Compound; Case; Theory; Principal ¹³C hyperfine value (smallest in size) [MHz]; Principal ¹³C hyperfine value (middle in size) [MHz]; Principal ¹³C hyperfine value (largest in size) [MHz]; Core-polarization part of the isotropic ¹³C hyperfine coupling [MHz]
4H-silicon carbide; B(C)–Cl(C) center, 4H polytype, charge +1, spin 1/2, on the hexagonal site of C and the quasi-cubic site of C, about Cs symmetry, nucleus: C with 4 Si at 1.88 to 1.89 Å, 4.36 Å from the atom with the most spin, mean of 2 alike; HSE; 21.7; 21.7; 25.8; -0.89